When a surface Ir atom (bonded to 9 Ir, and to N of the adsorbate; level with the adsorbate-free surface's top heavy atom; one of 3 alike) beside the adsorbed product of the step N2H4 → NHNH2* + H* (N2H4 dissociates at a bond to H) on Ir(111) (clean surface) (adsorbed at an areal density of 0.98/nm²) is calculated with r2SCAN on r2SCAN+rVV10 geometries (remark: the product may have lower forms), the ground-state Bader charge of Ir is 0.11 e and the final-state Bader charge of Ir, including the core-hole charge is -0.05 e.